Computed values

AuGeP2(110) (No. 122), 3.9 Å film
functional: r2SCAN meta-GGA
work function: 5.22 eV

PtCu4Ga(10-10) (No. 164), 10.8 Å film
functional: r2SCAN meta-GGA
density of states within about 0.2 eV of the Fermi level: 0.334 states/eV per atom

La6Rh10Pt2Ga3As9 (P2), far pair
functional: PET-MAD-S 1.6 (machine-learned potential)
remark: doubtful: the cells may differ in a second way, such as a distortion that only some of them made, so their differences needn't come from the stated change
interaction energy of the pair (negative for attraction): -0.432 eV

HfTa2Se6 (No. 12)
functional: r2SCAN+D3(BJ)
formation energy: -1.10 eV/atom

BiSb5SeTe8 (No. 1), neutral tellurium vacancy (site 3 of 8), 30-atom cell
functional: DFT-LDA
calculated widest gap near the Fermi level: 0.251 eV
calculated gap between filled and empty levels: 0.251 eV

Pt4Cu5 (No. 139)
functional: DFT (PBEsol)
calculated band gap: 0.00 eV

Ba2CuO4 (No. 139)
functional: DFT (PBEsol)
volume: 14.4 Å³/atom

CdHgZn2S4 (No. 111), neutral mercury on the zinc site, 32-atom cell, from the pure elements
functional: SevenNet-l3i5 (machine-learned potential)
formation energy: 1.39 eV

LaY3In2 (Pmc21), (110) surface, 14.0 Å film
functional: DFT (PBEsol)
density of states within about 0.2 eV of the Fermi level: 1.145 states/eV per atom

Be2HgZnSe4 (No. 8)
functional: PET-OMat-S (machine-learned potential)
formation energy: -0.54 eV/atom

Ti2NbVO8 (No. 71), ruthenium-on-titanium substitution, 1 in 8
functional: r2SCAN meta-GGA
remark: doubtful
lattice constant a: 5.949 Å
lattice constant b: 6.552 Å
lattice constant c: 6.585 Å
mean distance from the doped site to its 6 nearest neighbours: 2.015 Å
change in volume per atom: -0.124 %

Ga2AlNP2 (No. 119)
functional: DFT (PBEsol)
elastic constant C13: 79.35 GPa
elastic constant C33: 154.7 GPa
elastic constant C44: 67.55 GPa
Poisson's ratio (Hill average): 0.274
Vickers hardness (empirical estimate): 8.462 GPa
longitudinal speed of sound in a polycrystal: 6.747 km/s

Rb2CN2 (C2/m), B substituting for C, 1 in 7
functional: HSE06 hybrid DFT
lattice constant a: 6.115 Å
lattice constant b: 6.032 Å
lattice constant c: 6.092 Å
mean distance from the doped site to its 2 nearest neighbours: 1.333 Å
change in volume per atom: 0.760 %

Cu2SO5 (C2/m), F substituting for O (site 3 of 4), 1 in 20
functional: r2SCAN meta-GGA
net spin moment of the cell: 7 μB
largest spin moment on one atom: 0.650 μB

SrCaTi2O6(100) (No. 121), 10.8 Å film
functional: HSE06 hybrid DFT
electron affinity: 3.16 eV

Zr3AlC2 MAX phase, palladium-on-aluminum substitution, 1 in 6
functional: r2SCAN+rVV10
density of states within about 0.4 eV of the Fermi level: 0.311 states/eV per atom